hybrid DFT (HSE06) run on CsZnInBr₄Cl₂ (C2, #5) finished: mean distance from Cl to its 2 nearest neighbours = 2.513 Å, mean distance from Br to its 2 nearest neighbours = 2.663 Å